Calculated properties

r2SCAN meta-GGA gives an O atom (bonded to 1 In, 1 Ga and 1 Zn; 2.87 Å from the defect) at an O vacancy holding one H (charge -1; as H on metal; the missing O was bonded to 1 Ga and 2 Zn; nearest metals Zn at 1.6 Å, Ga at 1.7 Å, Zn at 2.1 Å, Zn at 2.8 Å and Zn at 3.7 Å) in amorphous InGaZnO4 with a low mass density of 5.24 g cm⁻³ (remark: such values missed their lab check; a learned potential made the glass; it may ionize in a larger cell; metals trap two of the electrons, and in HSE06 such forms are almost never as stable as charge +1) a quadrupole coupling C_Q of ¹⁷O of 4.81 MHz and a field-gradient asymmetry η of 0.66.